Simulation summary

r2SCAN+rVV10 predicts that Cl1 Cu1 Te2 (P2$_1$/c, No. 14) has an electron density-of-states effective mass of 0.73 m0, a lightest principal electron mass of 0.47 m0, an effective electron mass m$_n$* in the direction of largest mass of 1.70 m0, an energy separation to the next conduction band at the CBM of 0.66 eV, a DOS effective mass m$_d$* for holes of 4.24 m0 and a m$_h$* along the lightest direction of 0.82 m0.